Simulation summary

Within PBEsol+D3(BJ), NaLi2AgIn2Ga2S8 in C2 (remark: doubtful: it includes the strain energy of another functional's geometry) is found to have an E_mix (ref. NaLiInGaS4 and LiAgInGaS4, both I-4) of 3.614 meV per atom.

Within DFT-PBEsol, the hexagonal Zr2BTe (11-20) surface in P6_3/mmc, No. 194 (7.2 Å thick film) is found to have a work function of 3.75 eV.

A (11-20) film of RbNaTlBi (about 11 Å thick (on the ordered crystal's own axes), with K for the outermost Na) was studied in hybrid DFT (HSE06), where its theoretical energy gap equals 0.95 eV.

Within vdW-DF3-opt2, tetragonal LaSc5Al4 in P4/mmm, No. 123 is found to have a mean density of states in a window of roughly ±0.2 eV centred on E_F of 0.599 states/eV per atom.

Within DFT (r2SCAN), the tetragonal SrMgHfPt2 (1 0 0) surface in I-4m2, No. 119 (6.5 Å thick film) is found to have a surface energy γ of 1.20 J m-2.

Within DFT-PBEsol, Pt on the Ga site in 3C-gallium phosphide (substitution level 1/27) (remark: doubtful) is found to have a net magnetic moment of the simulation cell (spin only) of 0.229 Bohr magnetons and a maximum local spin moment of 0.045 Bohr magnetons.

Within hybrid DFT (HSE06), the cubic TaMn2Ge (1 1 0) surface in Fm-3m, No. 225 (4.2 Å thick film) is found to have a mean density of states in a window of roughly ±0.2 eV centred on E_F of 0.466 states/eV per atom, a spin polarization P close to the Fermi level of 1.54 % and a maximum local spin moment of 3.834 Bohr magnetons.

Within DFT (LDA), the orthorhombic ZrTiAs2Te2 (1 0 0) surface in Imm2, No. 44 (5.4 Å thick film) (remark: doubtful: it includes the strain energy of another functional's geometry) is found to have a surface energy γ of 1.22 J m-2.

hexagonal YFBr2 in P6_3/mmc, No. 194 was studied in rev-vdW-DF2, where its atomic volume equals 23.7 Å³ per atom.

Within SCAN, cubic Ti4C3N in Pm-3m, No. 221 is found to have a mean density of states in a window of roughly ±0.4 eV centred on E_F of 0.234 states/eV per atom.

Within DFT-PBEsol, the monoclinic YZrSe3 (0 1 0) surface in P2_1/m, No. 11 (5.7 Å thick film) is found to have a work function of 4.33 eV.

the orthorhombic TiNiP (0 0 1) surface in Pnma, No. 62 (3.4 Å thick film) was studied in PBEsol+DMFT, where its maximum long-time d-shell magnetic moment in the paramagnetic phase equals 0.431 Bohr magnetons, its highest instantaneous on-site magnetic moment of the d electrons equals 1.688 Bohr magnetons and its effective mass enhancement equals 1.443.

Within PBEsol+SOC, C on the O site (site 1 of 2) in trigonal magnesium orthosilicate in P-3m1, No. 164 (substitution level 1/24) (remark: doubtful) is found to have a theoretical largest spacing between adjacent energy levels near the Fermi level of 1.995 eV. Experiment gives undoped Mg2SiO4 (forsterite, Pnma) a band gap of 8.7 eV (300 K, normal-incidence specular reflectance).

Within MACE-MPA-0 (machine-learned potential), rhombohedral YLuO3 in R-3, No. 148 (remark: without LO-TO splitting) is found to have a highest Γ-point phonon frequency of 577 cm^-1.

Within HSE12s, orthorhombic WIrCo2 in Ama2, No. 40 is found to have a mean density of states in a window of roughly ±0.4 eV centred on E_F of 0.377 states/eV per atom, a spin polarization P close to the Fermi level of 29.05 % and a maximum local spin moment of 2.075 Bohr magnetons.

Fe on the Cr site in cubic CrRh3 in Pm-3m, No. 221 (substitution level 1/8) was studied in DFT (r2SCAN), where its mean density of states in a window of roughly ±0.4 eV centred on E_F equals 0.995 states/eV per atom, its spin polarization P close to the Fermi level equals 24.74 %, its net magnetic moment of the simulation cell (spin only) equals 14.81 Bohr magnetons and its maximum local spin moment equals 3.340 Bohr magnetons.

Within mTASK, SrAuSbTe3 in P21/m (remark: doubtful) is found to have a hole effective mass (harmonic mean over directions) of 0.563 m₀.

TaVGe in P-62m was studied in DFT (r2SCAN), where its atomic volume equals 15.4 Å³ per atom.

tetragonal CsK3Na4Se2Te2 in I4mm, No. 107 was studied in DFT-PBEsol, where its formation energy per atom equals -1.03 eV per atom.

Within DFT-PBEsol, a neutral Zr-site vacancy in tetragonal Sc2ZrPd3 in P4/mmm, No. 123 (24 atoms per supercell, pure elements as reference) (remark: doubtful) is found to have a formation enthalpy of 2.07 eV.

The (110) surface of RhPt3 in P4/mmm (3.9 Å film) was studied in DFT (LDA), where its work function equals 5.87 eV.

Within DFT (r2SCAN), Nb substituting for Mo (12-fold site) in Mo3B2 in P4/mbm (1 in 18) is found to have a mean density of states in a window of roughly ±0.4 eV centred on E_F of 0.487 states/eV per atom.

Within DFT (r2SCAN), Ba on the Ca site in tetragonal CaLaPd5P2 in P4/mmm, No. 123 (substitution level 1/4) is found to have an a of 4.254 Å, a c-axis lattice parameter of 8.796 Å, an average distance from the dopant site to its 12 nearest neighbors of 3.058 Å and a volumetric strain based on volume per atom of 2.090 %.

Within DFT-PBEsol, a neutral Y interstitial in YPd4P2 in P42/mnm (28-atom cell) is found to have a mean density of states in a window of roughly ±0.4 eV centred on E_F of 0.446 states/eV per atom.